DFT results

crystal & space group & case & method & remark & result \\
\hline
amorphous silicon oxycarbide with 9% C and no H (modelled as Si42C10O64) & - & one HF molecule, at one cell's bottleneck, in a ring of 9 Si and 9 O atoms, centred 2.42 Å from the nearest atom of the undisturbed glass, closest contact H to O 1.57 Å & transition-state theory on r2SCAN+rVV10 & not checked against measurements; the glass is a bond-switching model; may hold only below about 10^3 Pa; for the intact gas, which may also react with the glass; uncertain by an order of magnitude or more; a real film may be far more permeable & log10 of that cell's dilute-gas permeability in mol/(m s Pa) at 25 °C -12.0 \\
Si–O bond cleavage in Si(OH)$_3$-OTi(OH)$_3$ (titanium silicate cluster model) by HF$_2$⁻ in aqueous solution & - & 3 further explicit waters, etchant at 1 mol/L, associative path & PBE0-D3(BJ)/SMD//B3LYP-D4 & this method missed its lab check; the change with temperature is unreliable; the metal has fewer neighbors than in many solids, so may react far more easily than its film; the metal may hold too few waters; forms with a further bridge, which can be much lower, were left out & log10 of the per-bond transition state theory rate in s⁻¹ at 80 °C in 1 M etchant 4.5 \\
bare Cu(111) surface & - & etch step CH3Cl(g) → CH3 (on 3 Cu) + Cl (on 3 Cu) (CH3Cl breaking its C-Cl bond), 0.88 nm² cell & r2SCAN+rVV10 & - & Cl-C separation at the saddle point (bond broken in the reaction) 2.32 angstrom; lower bound on the barrier's imaginary frequency along the reaction coordinate at the transition state 376 1/cm \\
amorphous InGaZnO4 (cooled at 3 K/ps) & - & In atom (neighbours O at 2.08, 2.11, 2.21, 2.22, 2.26 and 2.58 Å; nearest metal Ga at 3.06 Å; 4.84 Å from the defect) at an O vacancy (charge +1; the missing O was bonded to 1 In, 1 Ga and 1 Zn; nearest metals In at 1.8 Å, Ga at 2.2 Å, Zn at 2.2 Å, Zn at 2.8 Å and Ga at 3.0 Å) & LAK on r2SCAN geometries & a learned potential made the glass; it may ionize in a larger cell; this form is never the stable one in HSE06 & s-projected atomic spin population (PAW sphere) 0.002 electrons; α minus β p-electron population in the atom's PAW sphere 0.000 electrons; l = 2 spin population in the atom's PAW augmentation sphere 0.000 electrons \\
gas-phase electron-impact dissociative ionization e + SnF$_3$(OH) → SnF$_3$⁺ + OH + 2e & - & - & ωB97M-V//ωB97X-D3(BJ) & not checked against measurements & reaction threshold energy from thermochemistry at 0 K 13.75 eV \\
BaAu & Pnma & r2SCAN structure, axes b < c < a & HSE06 & - & areal ballistic conductance for transport normal to the (111) plane 0.294 ×10¹⁵ S/m² \\
amorphous SiO$_2$ surface with an OH density of 4.1 nm⁻² & - & reaction O-H* + O-WCl4* → (O)2WCl3* + HCl (later ligand exchange; following O-H* + WCl5 → O-WCl4* + HCl; the grafted W is bonded to one O and one OH of the surface), 1.45 nm² cell & transition-state theory on RPBE//r2SCAN+rVV10 & r2SCAN+rVV10 missed its lab check on barriers; a higher saddle may lie on the way; a lower path may exist; one patch of a glass that a learned potential made; the products lie above the transition state & lg(k/s⁻¹) at 100 °C 6.4; lg(k/s⁻¹) at 200 °C 7.7; lg(k/s⁻¹) at 300 °C 8.5; lg(k/s⁻¹) at 400 °C 9.1 \\
bare Ru(0001) surface & - & tricarbonyl(trimethylenemethane)ruthenium adsorbed on a full inhibitor layer of benzaldehyde (bound by benzaldehyde → C7H5O* + ½ H2; 2.5 per nm²), 1.57 nm² cell & transition-state theory on r2SCAN+rVV10 & not checked against measurements; with estimated vibrations & molecular desorption activation energy from the local Arrhenius slope at 250 °C 0.65 eV; log10 of the pre-exponential for desorption of the adsorbed molecule without reaction, in s⁻¹, at 250 °C 17.6; log10 of the rate coefficient for molecular desorption in s⁻¹ at 150 °C 9.8; log10 of the rate coefficient for molecular desorption in s⁻¹ at 250 °C 11.3; log10 of the rate coefficient for molecular desorption in s⁻¹ at 350 °C 12.3 \\
clean Si(100)-p(2×2) with buckled dimers & - & band of the rock of CH3 bonded to C (mixed with the rock of CH3 bonded to N; rock of CH2 bonded to C and N; the highest in wavenumber of 4 such; one mode per cell) at the reacting site after the step Hf(NEtMe)4 → Hf(NEtMe)3* + NEtMe*, 1.2 nm² cell & rev-vdW-DF2 & not checked against measurements; the product may have lower forms & infrared band strength per cell for out-of-plane polarisation 1.2 km/mol \\
monoclinic Hf$_{0.5}$Zr$_{0.5}$O$_2$ (P21/c) containing Mo substituents at 12.5% of cation sites, with charge neutrality kept by cation vacancies at 6.25% of cation sites & - & stress-free, one quasi-random Zr14Hf12Mo4O64 cell & r2SCAN+rVV10 & - & effective coordination number around Mo 4.5; average bond length of Mo 1.852 angstrom; effective coordination number around Hf 6.6; average bond length of Hf 2.122 angstrom; effective coordination number around Zr 6.6; average bond length of Zr 2.129 angstrom \\
wurtzite gallium(III) nitride & P6$_3$mc, no. 186 & K-for-Ga substitution & r²SCAN & the spin is unsure & unpaired electron number in the q = +1 state 3; unpaired electron number in the q = 0 state 2; unpaired electron number in the q = -1 state 1; unpaired electron number in the q = -2 state 0.0; μ_K in the PAW sphere at defect charge state q = +1 0.14 μ_B; μ_K in the PAW sphere at defect charge state q = 0 0.09 μ_B \\
elementary step COH* → OH* + C* on the silicon-terminated (011) surface of IrSi (indexed with b < a < c) & - & - & RPBE//rev-vdW-DF2 & not checked against measurements & reaction energy for separately adsorbed reactants and products -0.24 eV \\
entrance-channel complex for gas-phase formation of AlH(SiF$_2$CH$_3$)(CH$_3$) from AlH(CH$_3$)$_2$ and SiF$_2$ by insertion & - & singlet & PW6B95-D3(BJ)//ωB97X-D3(BJ) & not checked against measurements & enthalpy minus the summed enthalpies of the isolated reactants, all at 298 K -102.5 kJ mol⁻¹ \\
gas-phase reaction Si3H8 + HF → SiH(SiH3)2F + H2 & - & - & transition-state theory on r2SCAN-D4//PBE0-D3(BJ) & not checked against measurements; the barrier from the reactants' complex may be much higher & log10(k′/s⁻¹), with k′ the pseudo-first-order rate constant at 100 Pa co-reactant and 200 °C -9.7; log10(k′/s⁻¹), with k′ the pseudo-first-order rate constant at 100 Pa co-reactant and 300 °C -7.5; log10(k′/s⁻¹), with k′ the pseudo-first-order rate constant at 100 Pa co-reactant and 400 °C -5.9 \\
gas-phase ion-pair formation e⁻ + SnMe2Cl2 → SnMeCl2⁻ + CH3⁺ + e⁻ & - & - & B2GP-PLYP-D3(BJ)//ωB97X-D3(BJ) & not checked against measurements & reaction threshold energy from thermochemistry at 0 K 9.49 eV \\
substitutional F at one S site next to a vacant S site in the same S plane of freestanding single-layer 2H-MoS$_2$ & - & - & rev-vdW-DF2 & a lower bound, as the guest's own compounds aren't counted; not checked against measurements & ΔE$_f$, neutral charge state, Mo-rich, F supplied by F$_2$ gas -0.54 eV; ΔE$_f$, neutral charge state, S-rich, F supplied by F$_2$ gas 2.14 eV \\
near-interface O dangling bond back-bonded to two Hf for amorphous HfO$_2$ on monolayer WSe$_2$ & - & 1.2 Å into the amorphous HfO2 from interface 2, total charge 0, reaction: O-H → bare O + H on a nearby anion & HSE06+D3(BJ) + transition-state theory with a kT/h prefactor & one path at one site in one model; may include a change elsewhere in the stack; not checked against measurements & decadic logarithm of the forward rate constant in 1/s, corrected for zero-point energy, at 125 °C 9.8; decadic logarithm of the forward rate constant in 1/s, corrected for zero-point energy, at 400 °C 11.3 \\
amorphous indium gallium zinc oxide with an atomic ratio of In:Ga:Zn = 5:1:3 & - & O atom (bonded to 1 In and 2 Zn; 3.34 Å from the defect) at an O vacancy holding one H (charge -1; as H on metal; the missing O was bonded to 1 Ga and 2 Zn; nearest metals In at 1.6 Å, In at 1.8 Å, Zn at 1.9 Å, Zn at 3.5 Å and In at 3.6 Å) & LAK on r2SCAN geometries & such values missed their lab check; a learned potential made the glass; it may ionize in a larger cell; metals trap two of the electrons, and in HSE06 such forms are almost never as stable as charge +1 & ¹⁷O QCC (C_Q) 2.53 MHz \\
gaseous FeBr(CO)4⁻ & - & singlet, anion of: bromotetracarbonyliron & ωB97X-D3(BJ) & - & zero-point energy 0.948 eV \\
excess nitrogen atom in a-W$_2$N & - & mean over cells, without zero-point energy & RPBE on rescaled r2SCAN geometries & not checked against measurements; the glass itself settled at a saddle, which makes this unsure; leaves out a cell with no converged saddle; exchange with the host's own atoms wasn't searched, and may be easier; for H in metallic glasses such barriers are mostly above the measured ones; a learned potential made the glass & permeation activation energy E$_P$ per atom with respect to N$_2$ gas 1.49 eV \\
amorphous indium gallium zinc oxide with an atomic ratio of In:Ga:Zn = 2:1:1 & - & Ga atom (bonded to 4 O; 2.53 Å from the defect) at interstitial H (charge -1; as a hydroxyl; nearest metals Ga at 2.5 Å, Ga at 2.6 Å, In at 2.8 Å, Ga at 3.1 Å and Ga at 3.1 Å) & r²SCAN & such values missed their lab check; a learned potential made the glass; it may ionize in a larger cell; metals trap two of the electrons, and in HSE06 such forms are almost never as stable as charge +1; includes a lasting rearrangement of the glass & ⁷¹Ga NMR quadrupolar coupling parameter C_Q 25.7 MHz; asymmetry η$_Q$ of the quadrupole coupling tensor 0.54 \\
monoclinic ZrO$_2$($\bar{1}$11), hydroxylated (4.5 bridging OH per nm²) & - & reaction OH* + Hacac → acac* + H2O (Hacac = acetylacetone (enol)), 1.33 nm² cell & r2SCAN+rVV10 & not checked against measurements & reaction energy with the products still adsorbed, referenced to the separated reactants -1.50 eV; reaction energy to the fully separated products, referenced to the separated reactants -0.37 eV; overall energy change from isolated reactants to isolated products (with annealing of the surface) -0.52 eV; ΔE$_{des}$ (gaseous product) 1.13 eV \\
Au(111) with 0.9 Br/nm² on the terrace & - & etch step *AuBr + *Br → AuBr2(g) (the Au is an adatom, and takes Br from the terrace), 1.16 nm² cell & r2SCAN+rVV10 & not checked against measurements; a higher saddle may lie on the way; the open-shell product is less sure & overall activation barrier including product desorption (maximum energy increase from any state to a subsequent one) 3.06 eV \\
free-standing brookite TiO$_2$(010) slab with 5 cation layers & - & indexed on a 9.2 × 5.4 × 5.1 Å cell, bare & one-shot HSE06 on r2SCAN+rVV10 orbitals and geometries & not checked against measurements; these methods wrongly put other TiO2 phases below rutile & energy above the bulk P42/mnm rutile phase 222.9 meV per cation; bulk energy of the corresponding polymorph with respect to rutile (P42/mnm) -42.7 meV per cation \\